According to DFT-PBEsol, IrPdSi₂ (space group P2₁/m, #11) has a cell volume per atom of 14.4 Å3/atom. At the DFT-PBEsol level, In₃Se₂S₂ (space group C2/m, #12) shows a cell volume per atom of 23.3 Å3/atom. At the PET-MAD-S 1.6 (machine-learned potential) level, LaC₈ (space group P6/mmm, #191) shows a cell volume per atom of 11.3 Å3/atom. According to DFT-r2SCAN, CaPdBi (space group F4̄3m, #216) has a cell volume per atom of 25.8 Å3/atom. According to vdW-DF3-opt2, Ba₃SrNi₂H₈ (space group Amm2, #38) has a cell volume per atom of 16.0 Å3/atom. At the DFT-r2SCAN level, Mg₃Se₂S (space group Cm, #8) shows a cell volume per atom of 24.9 Å3/atom. According to DFT-r2SCAN, CdAlAsSe (space group R3m, #160) has a cell volume per atom of 25.4 Å3/atom. At the DFT (LDA) level, GaAlP₂ (space group Cm, #8) shows a cell volume per atom of 20.1 Å3/atom.